According to rev-vdW-DF2, IrCl(CO)3 adsorbed on Si-terminated IrSi(011) (axes b < a < c) precovered with 3.8 N(CH3)2 per nm² (1.57 nm² cell) (remark: it may split as it lands) has a d_min(Ir_ads-Ir_surf) of 2.89 angstrom, a smallest bond length between C of the adsorbate and Ir of the surface of 1.96 angstrom, a smallest bond length between C of the adsorbate and Si of the surface of 2.31 angstrom, a smallest bond length between O of the adsorbate and Si of the surface of 1.82 angstrom, a smallest bond length between Cl of the adsorbate and Si of the surface of 2.19 angstrom and a longest iridium-carbon bond length in the adsorbate of 2.32 angstrom.